{"formula": "SrMgAsH", "sg": "P4/nmm", "xc": "r2SCAN meta-GGA", "distance to the convex hull [meV atom⁻¹]": 10, "crystal binding energy relative to isolated atoms [eV atom⁻¹]": 3.14, "mass density [g cm⁻³]": 3.78}
{"formula": "Sr2GaWO6", "sg": "P2_1/c", "xc": "r²SCAN+U", "calculated band gap [eV]": 1.4}
{"formula": "MgSO4·4H2O", "sg": "P21/c", "xc": "r²SCAN+rVV10", "shortest H–O bond length [angstrom]": 0.97, "shortest S–O bond length [angstrom]": 1.47, "shortest Mg–O bond length [angstrom]": 2.03}
{"formula": "La2AgIn3", "sg": "P3m1", "xc": "r2SCAN meta-GGA", "mean Bader charge on lanthanum atoms [e]": 1.40, "mean Bader charge on silver atoms [e]": -0.87, "mean Bader charge on indium atoms [e]": -0.64}